[GGA-PBEsol] M'-YTaO4 [P2/c, monoclinic], (010) surface plane, 16.6 Å film: electron affinity = 3.50 eV
[HSE] As2Se3 [P21/c], sheet, 2 layers: electron affinity = 3.77 eV
[HSE] trigonal Pt3SSe5 [P31m, trigonal], 2D form, 1 layer (remark: doubtful): electron affinity = 4.26 eV
[WC] SnPtSe2S2, 2D form: electron affinity = 4.65 eV
[GGA-PBEsol] diamond-cubic Ge [Fd-3m], (001) surface, 17.3 Å film, hydrogen-capped: electron affinity = 4.07 eV
[GGA-PBEsol] wolframite-type ScTaO4, (010) surface plane, 17.0 Å film: electron affinity = 2.99 eV
[HSE] trigonal GaAlAs2 [P3m1, trigonal], (11-20) surface plane, 6.0 Å film: electron affinity = 4.33 eV
[revPBE] Ge2SSe [P21/m], sheet, 1 layer: electron affinity = 3.23 eV
[GGA-PBE] tetragonal BaCdSbF [P4/nmm, tetragonal], (100) surface plane, 9.3 Å film: electron affinity = 2.40 eV
[GGA-PBEsol] orthorhombic HfZrO4 [Pmmn, orthorhombic], (010) surface plane, 3.6 Å film: electron affinity = 2.51 eV
[GGA-PBE] Ge2PBr, 2D form, under +2% of biaxial strain in its plane: electron affinity = 4.66 eV
[GGA-PBEsol] monoclinic SiGe [Cm, monoclinic], (010) surface plane, 3.9 Å film, hydrogen-capped: electron affinity = 3.02 eV
[GGA-PBE] monoclinic HfO2 [P21/c], (010) surface, 7.8 Å film: electron affinity = 2.00 eV; vs experiment: HfO2 (phase not stated): electron affinity = 2.5 eV
[GGA-PBE] orthorhombic TiSiO4 [Cmmm, orthorhombic], (010) surface plane, 9.5 Å film: electron affinity = 6.77 eV
[PBE+D4] B1 AlN, (110) surface plane, 10.1 Å film: electron affinity = 3.58 eV; vs experiment: AlN (wurtzite, P63mc): electron affinity = 1.9 eV (298 K)
[PBE+D3] AlSb, (110) surface plane, 13.1 Å film: electron affinity = 4.02 eV; vs experiment: electron affinity = 3.6 eV (single crystal, (110) face, 300 K)
[revPBE] InSb3Se2STe3, 2D form (remark: doubtful): electron affinity = 4.59 eV
[GGA-PBE] monoclinic Pb6SeS5 [C2/m, monoclinic], (010) surface plane, 12.8 Å film: electron affinity = 3.44 eV
[GGA-PBE] hexagonal WSeTe [P63mc, hexagonal], 2D form, 2 layers (remark: doubtful): electron affinity = 3.13 eV
[GGA-PBEsol] Mg2Ti3O8 [C2/m], (100) surface, 4.9 Å film: electron affinity = 2.64 eV
[r²SCAN] orthorhombic perovskite SrZrO3 [Pnma, orthorhombic], (100) surface plane, 11.6 Å film: electron affinity = 1.99 eV
[HSE06@PBE] orthorhombic MgZnTe2 [Pmc21, orthorhombic], (110) surface plane, 11.6 Å film: electron affinity = 3.28 eV
[GGA-PBE] rhombohedral Li2NbBiO6 [R-3, rhombohedral], (11-20) surface plane, 7.8 Å film: electron affinity = 5.89 eV
[GGA-PBEsol] trigonal Li2SnN2 [P-3m1, trigonal], (11-20) surface plane, 4.9 Å film: electron affinity = 3.80 eV